Computed values

[HSE06] MgHgSe₂ (space group #8): calculated band gap Eg = 1.47 eV
[MACE-MPA-0 (machine-learned potential)] ZrIrAuIn (space group #216): average volume per atom = 18.6 Å³ per atom
[HSE06] Mo₃VSi₄ (space group #47): average volume per atom = 13.8 Å³ per atom
[PBEsol] layered LiRhO2 (space group R-3m) (remark: without LO-TO splitting): highest phonon wavenumber at q = 0 (without LO–TO splitting) = 506 cm-1
[SevenNet-0 (machine-learned potential)] Mg₂CaBN₃ (space group #194): G_VRH = 28.52 GPa, modulus of elasticity (Hill average) = 76.65 GPa, elastic constant C11 = 102.3 GPa, elastic constant C12 = 70.50 GPa, elastic constant C13 = 41.81 GPa, elastic constant C33 = 253.2 GPa
[BEEF-vdW] SrPtZn2 (space group R-3m), on the lattice of SrPtAl2: mean density of states in a window of roughly ±0.2 eV centred on EF = 0.483 states/eV per atom, average Fermi velocity = 5.641 10⁵ m/s
[LDA] CuZn2BS4 (space group I-4): average volume per atom = 16.0 Å³ per atom
[r²SCAN] In₃AlNP₃ (space group #8), +5.4% shear strain between [001] and [010]: E_strained − E_unstrained = 7.915 meV per atom, shear stress = 2.207 GPa